Calculated properties

1. BaLa2N2 in I4/mmm, on the lattice of BaY2N2: r²SCAN density of states within about 0.2 eV of the Fermi level 0.335 states/eV per atom
2. rhombohedral KFeO$_3$ in R$\bar{3}$, no. 148: PBEsol formation energy -1.37 eV/atom